Calculated properties

Task: estimate the HSE result for SrInI3 (Cmcm).
Answer: calculated energy band gap 3.50 eV

Q: What does r²SCAN give for a neutral N vacancy in GdHf2N3 (P-3m1, trigonal) (N-rich)?
A: The energy of formation is 3.94 eV.

Q: What does r²SCANh give for AlVW2O8 (P2/c, monoclinic)?
A: The calculated minimum direct band gap is 1.64 eV, the calculated fundamental gap including spin–orbit effects is 1.49 eV, the ρ is 7.81 g/cm³ and the decomposition energy (negative if stable) is 53 meV atom⁻¹.

Task: estimate the RPA, on RPBE's structures result for a (131)-oriented NbIr5 surface (Cmmm, orthorhombic).
Answer: RPA adsorption energy of CO -1.90 eV

Task: estimate the r²SCANh result for MgHg7Zn24S32 (Cm).
Answer: mean atomic volume 20.9 Å³/atom

Q: What does r²SCAN give for a (10-14)-oriented rhombohedral lanthanum aluminium oxide surface (R-3c, rhombohedral)?
A: The E_surf is 1.50 J m-2.

Q: What does r²SCAN give for a (11-20)-oriented Zr2PtAl3 surface (R-3m, rhombohedral)?
A: The E_surf is 1.93 J m-2.

Task: estimate the HSE result for BiScSe3 (P21/m, monoclinic).
Answer: calculated minimum direct band gap 1.84 eV and calculated fundamental gap including spin–orbit effects 0.91 eV